According to rev-vdW-DF2, the band of the Ga-N stretch of NH2 bonded to Ga and Hf (mixed with the Ga-N stretch of NH bonded to Ga and Hf; Hf-N stretch of NH bonded to Ga and Hf; one mode per cell) at the reacting site after the step N-H* + HfCl4 → N-HfCl3* + HCl on (10$\bar{1}$0) surface of GaN with one NH$_{2}$ group bonded to each outermost gallium and one hydrogen atom to each outermost nitrogen (1.0 nm² cell) (remark: not checked against measurements; the product may have lower forms) has an infrared intensity (per cell, field normal to the surface) of 14 km/mol.
At the rev-vdW-DF2 level, the band of the antisymmetric C-H stretch of CH3 bonded to C (the 3rd highest in wavenumber of 3 such; one mode per cell) at the reacting site after the step ZnEt2 → ZnEt* + Et* on clean (110) surface of molybdenum (1.1 nm² cell) (remark: not checked against measurements; the product may have lower forms) shows an infrared intensity (per cell, field normal to the surface) of 28 km/mol.
At the DFT-PBEsol level, the band of the N-H stretch of hydrogen-bonded NH bonded to two Si (one mode per cell) at the reacting site before the step O-H* + Hf(NMe2)4 → O-Hf(NMe2)3* + HNMe2 on β-phase Si$_{3}$N$_{4}$ (0001) surface with areal densities of 6.0 OH/nm² and 6.0 NH/nm² (1.5 nm² cell) (remark: not checked against measurements) shows an infrared intensity (per cell, field normal to the surface) of 8.2 km/mol.
According to DFT-PBEsol, the band of the twist of CH2 bonded to C and N (mixed with the umbrella of CH3 bonded to C; the higher in wavenumber of 2 such; one mode per cell) at the reacting site after the step O-H* + SiMe3(NEt2) → O-SiMe2(NEt2)* + CH4 on amorphous SiO$_{2}$ with 4.1 OH/nm² (1.5 nm² cell) (remark: not checked against measurements; one small patch, and a learned potential made the glass; the product may have lower forms) has an infrared intensity (per cell, field normal to the surface) of 3.3 km/mol.
At the DFT-PBEsol level, the band of the skeletal bend at Mo bonded to five F and two O (mixed with the skeletal bend at Hf bonded to F and six O; the lower in wavenumber of 2 such; one mode per cell) at the reacting site after the step O-H* + MoF6 → O-MoF5* + HF on hydroxylated ($\bar{1}$11) surface of monoclinic HfO$_{2}$ with 2.3 terminal OH/nm² and 2.3 bridging OH/nm² (1.3 nm² cell) (remark: not checked against measurements; other bonds also changed, which the equation doesn't show; the product may have lower forms; less sure, as it couples to atoms that were held; rough, from few k-points) shows an infrared intensity (per cell, summed over both in-plane directions) of 6.9 km/mol.
According to rev-vdW-DF2, the band of the skeletal bend at Si bonded to B and three Si (mixed with the torsion of BH2 bonded to B; motion of the slab's own bonds; one mode per cell) at the reacting site after the step Si-H* + B2H6 → Si-B2H5* + H2 on Si(100)-(2×1), with one H on each dimer atom (1.2 nm² cell) (remark: not checked against measurements; the product may have lower forms) has an infrared intensity (per cell, field normal to the surface) of 0.2 km/mol.
At the DFT-PBEsol level, the band of the antisymmetric N-H stretch of NH2 bonded to Hf (2 modes per cell) at the reacting site after the step N-H* + N-Hf(NH2)3* → (N)2Hf(NH2)2* + NH3 (earlier: HfCl4 binds at N-H and loses Cl as HCl, then NH3 replaces the grafted group's Cl with NH2, releasing HCl (three times)) on AlN(10-10), with one NH2 on each top Al and one H on each top N (0.9 nm² cell) (remark: not checked against measurements; the product may have lower forms; rough, from few k-points) shows an infrared intensity (per cell, summed over both in-plane directions) of 34 km/mol.
At the r2SCAN+rVV10 level, the band of the antisymmetric deformation of CH3 bonded to Ir (mixed with the umbrella of CH3 bonded to N; antisymmetric deformation of CH3 bonded to Si; 2 modes per cell) at the reacting site after the step SiMe3* → SiMe2* + Me* (earlier: SiMe3(NMe2) dissociates at its bond to NMe2) on clean (111) surface of iridium (1.0 nm² cell) (remark: not checked against measurements; the product may have lower forms) shows an infrared intensity (per cell, field normal to the surface) of 1.3 km/mol.
At the rev-vdW-DF2 level, the band of the scissor of CH2 bonded to C and N (mixed with the antisymmetric deformation of CH3 bonded to C; 3 modes per cell) at the reacting site after the step Ge-H* + Hf(NEtMe)4 → Ge-Hf(NEtMe)3* + HNEtMe on Ge(100)-(2×1), with one H on each dimer atom (1.3 nm² cell) (remark: not checked against measurements; the product may have lower forms) shows an infrared intensity (per cell, field normal to the surface) of 1.2 km/mol.
At the DFT-PBEsol level, the band of the C-H stretch of CH3 bonded to N (the 2nd highest in wavenumber of 7 such; 2 modes per cell) at the reacting site after the step Ta(NMe2)5 → Ta(NMe2)4* + NMe2* on clean (0001) surface of ruthenium (1.0 nm² cell) (remark: not checked against measurements; another conformer than in r2SCAN+rVV10; the product may have lower forms) shows an infrared intensity (per cell, field normal to the surface) of 2.7 km/mol.
According to rev-vdW-DF2, the band of the Sn-Cl stretch of Cl bonded to Sn (one mode per cell) at the reacting site after the step HfCl4 → HfCl3* + Cl* on bare rutile SnO2(110) (1.3 nm² cell) (remark: not checked against measurements; the product may have lower forms; less sure, as it couples to atoms that were held) has an infrared intensity (per cell, field normal to the surface) of 16 km/mol.
According to r2SCAN+rVV10, the band of the rock of CH3 bonded to Si (mixed with the antisymmetric Si-C stretch of CH3 bonded to Si; the 2nd highest in wavenumber of 3 such; 2 modes per cell) at the reacting site after the step SiMe3(NMe2) → SiMe3* + NMe2* on (2×1)-O on W(110), 0.5 ML, threefold hollow adsorption (1.1 nm² cell) (remark: not checked against measurements; the product may have lower forms) has an infrared intensity (per cell, field normal to the surface) of 7.1 km/mol.
At the DFT-PBEsol level, the band of the O-H stretch of hydrogen-bonded OH bonded to two Al (the lower in wavenumber of 2 such; one mode per cell) at the reacting site before the step O-SiMe3* + AlMe3 → O-AlMe2* + SiMe4 (earlier: SiMe3(NMe2) binds at O-H and loses NMe2 as HNMe2) on hydroxyl-terminated α-Al$_{2}$O$_{3}$(0001) (15.3 μ-OH/nm²) (1.4 nm² cell) (remark: not checked against measurements; rough, from few k-points) shows an infrared intensity (per cell, summed over both in-plane directions) of 610 km/mol.
At the DFT-PBEsol level, the band of the Si-H stretch of SiH bonded to two Ge and Si (one mode per cell) at the reacting site after the step Si2H6(g) → Si2H5* + H* (at the two atoms of one dimer (bare Si and bare Si)) on clean Si$_{0.5}$Ge$_{0.5}$(001)-(2×1) surface (2.5 nm² cell) (remark: not checked against measurements; the product may have lower forms; rough, from few k-points) shows an infrared intensity (per cell, summed over both in-plane directions) of 12 km/mol.
At the DFT-PBEsol level, the band of the Ga-O stretch of O bonded to Ga and W (one mode per cell) at the reacting site before the step O-H* + O-WF5* → (O)2WF4* + HF (earlier: WF6 binds at O-H and loses F as HF) on amorphous InGaZnO4 with 6.9 OH per nm² (1.2 nm² cell) (remark: not checked against measurements; one small patch, and a learned potential made the glass; less sure, as it couples to atoms that were held) shows an infrared intensity (per cell, field normal to the surface) of 7.9 km/mol.
According to DFT-PBEsol, the band of the Hf-Cl stretch of Cl bonded to Hf (one mode per cell) at the reacting site after the step HfCl4 → HfCl3* + Cl* on pristine β-Ga$_{2}$O$_{3}$(010) (1.4 nm² cell) (remark: not checked against measurements; other bonds also changed, which the equation doesn't show; the product may have lower forms) has an infrared intensity (per cell, field normal to the surface) of 14 km/mol.
According to DFT-PBEsol, the band of the Ga-O stretch of OH bonded to Ga (6 modes per cell) on GaAs(110), with one OH on each top Ga and one H on each top As (1.4 nm² cell) (remark: not checked against measurements) has an infrared intensity (per cell, field normal to the surface) of 94 km/mol.
According to rev-vdW-DF2, the band of the rock of CH3 bonded to Si (the highest in wavenumber of 3 such; 3 modes per cell) at the reacting site after the step SiMe3(NMe2) → SiMe3* + NMe2* on clean (111) surface of aluminum (1.1 nm² cell) (remark: not checked against measurements; the product may have lower forms) has an infrared intensity (per cell, field normal to the surface) of 61 km/mol.
At the DFT-PBEsol level, the band of the bend of OH bonded to two Zr (the higher in wavenumber of 2 such; one mode per cell) at the reacting site before the step O-H* + O-HfCl3* → (O)2HfCl2* + HCl (earlier: HfCl4 binds at O-H and loses Cl as HCl) on hydroxylated ($\bar{1}$11) face of monoclinic-phase ZrO$_{2}$ with bridge-bonded OH at an areal density of 4.5 nm⁻² (1.3 nm² cell) (remark: not checked against measurements) shows an infrared intensity (per cell, field normal to the surface) of 0.3 km/mol.